Simulation summary

Compound  Symmetry  Method  Remark  E_f [eV/atom]
Bi₂In₂Sb₂Te₉  C2/m, No. 12  PET-OMat-S (machine-learned potential)  doubtful: it includes the strain energy of another functional's geometry  -0.19
CrHg₅O₆  C2/c, No. 15  PBEsol  -  -0.83
Ga₂AlAsS₃  Cm, No. 8  MACE-MPA-0 (machine-learned potential)  -  -0.64
Nb4Co3Ir  Pm  MACE-MPA-0 (machine-learned potential)  -  -0.20
Sc3GaO  Cmcm  PBEsol  -  -1.60
In6N3PAs2  P31m  HSE06  doubtful: it includes the strain energy of another functional's geometry  0.09
AgInGa₄Te₈  C2, No. 5  WC  doubtful: it includes the strain energy of another functional's geometry  -0.26
MgCdZnO₃  P2/m, No. 10  SevenNet-0 (machine-learned potential)  -  -1.63